Simulation summary

* PdCdF₆ (space group No. 148): PET-OMAD-S (machine-learned potential) (remark: without LO-TO splitting) ω_max(Γ) 575 cm⁻¹